Simulation summary

Task: estimate the DFT (PBE) result for ZrCoH3 (Cmcm).
Answer: DOS within ~0.2 eV of E$_{F}$ 0.380 states/eV per atom, spin polarization near the Fermi level 4.75 % and largest local spin magnetic moment μ$_{spin}$ 0.611 μ_B

Task: estimate the DFT (PBEsol) result for a 2D sheet of Mo$_{3}$TaS$_{8}$.
Answer: DOS within ~0.2 eV of E$_{F}$ 0.306 states/eV per atom

Q: What does DFT (PBE) give for MnS (#194) (at 2 GPa)?
A: The DOS within ~0.2 eV of E$_{F}$ is 0.596 states/eV per atom, the spin polarization near the Fermi level is -16.28 % and the largest local spin magnetic moment μ$_{spin}$ is 1.949 μ_B.
As measured, MnS (α, Fm-3m) at ambient pressure has an ordered moment of 5 μB (for Mn, low temperature, neutron diffraction).

Q: What does DFT (PBEsol) give for Cd3PSb (Pmm2) (+0.5% biaxial strain in the (001) plane)?
A: The DOS within ~0.2 eV of E$_{F}$ is 0.186 states/eV per atom, the strain energy E$_{s}$ is 0.190 meV per atom and the average in-plane normal stress (+ tensile, − compressive) is 0.354 GPa.

Q: What does DFT (PBEsol) give for NbTi3Si4 (Pmmm) (+1.5% biaxial strain in the (001) plane, other dimensions held)?
A: The DOS within ~0.2 eV of E$_{F}$ is 0.621 states/eV per atom, the strain energy E$_{s}$ is 5.445 meV per atom and the average in-plane normal stress (+ tensile, − compressive) is 4.157 GPa.

Task: estimate the DFT (PBEsol) result for FeCo (#187) (+2% uniaxial strain along [0001]) (remark: doubtful).
Answer: DOS within ~0.2 eV of E$_{F}$ 1.772 states/eV per atom, Fermi velocity averaged over the Fermi surface 2.561 10⁵ m/s, strain energy E$_{s}$ 6.304 meV per atom and applied uniaxial stress (σ > 0 for tension) 9.835 GPa

Task: estimate the r2SCAN meta-GGA result for Mn2PBr (R3m) (remark: not the ground state).
Answer: DOS within ~0.2 eV of E$_{F}$ 0.554 states/eV per atom, Fermi velocity averaged over the Fermi surface 1.732 10⁵ m/s, spin polarization near the Fermi level -71.59 % and largest local spin magnetic moment μ$_{spin}$ 4.397 μ_B

Task: estimate the PW91 result for Ni$_{2}$IrFe (#25) (at 6 GPa).
Answer: DOS within ~0.2 eV of E$_{F}$ 1.277 states/eV per atom, spin polarization near the Fermi level -7.72 % and largest local spin magnetic moment μ$_{spin}$ 2.704 μ_B

Q: What does DFT (PBEsol) give for Ta2ReMoP4 (P3m1)?
A: The DOS within ~0.2 eV of E$_{F}$ is 0.408 states/eV per atom.

Q: What does DFT (PBE) give for CuTa (#166)?
A: The DOS within ~0.2 eV of E$_{F}$ is 0.763 states/eV per atom and the Fermi velocity averaged over the Fermi surface is 5.227 10⁵ m/s.

Task: estimate the DFT (PBE) result for Pb$_{2}$SiC (#25).
Answer: DOS within ~0.2 eV of E$_{F}$ 0.327 states/eV per atom and Fermi velocity averaged over the Fermi surface 8.047 10⁵ m/s

Task: estimate the r²SCAN+rVV10 result for AlRu$_{3}$ (#71).
Answer: DOS within ~0.2 eV of E$_{F}$ 0.915 states/eV per atom and Fermi velocity averaged over the Fermi surface 3.226 10⁵ m/s

Task: estimate the LAK result for NdCd (Pm-3m).
Answer: DOS within ~0.2 eV of E$_{F}$ 2.985 states/eV per atom, Fermi velocity averaged over the Fermi surface 1.448 10⁵ m/s, spin polarization near the Fermi level 78.50 % and largest local spin magnetic moment μ$_{spin}$ 3.334 μ_B

Q: What does DFT-LDA give for GeSe2 (P-3m1)?
A: The DOS within ~0.2 eV of E$_{F}$ is 0.345 states/eV per atom and the Fermi velocity averaged over the Fermi surface is 3.440 10⁵ m/s.

Task: estimate the DFT (PBE) result for W$_{3}$TaN$_{4}$ (#38) (+1% biaxial strain in the (001) plane).
Answer: DOS within ~0.2 eV of E$_{F}$ 0.486 states/eV per atom, strain energy E$_{s}$ 4.698 meV per atom and average in-plane normal stress (+ tensile, − compressive) 7.220 GPa

Task: estimate the RPBE result for fluorite-type CoSi$_{2}$.
Answer: DOS within ~0.2 eV of E$_{F}$ 0.364 states/eV per atom and Fermi velocity averaged over the Fermi surface 7.171 10⁵ m/s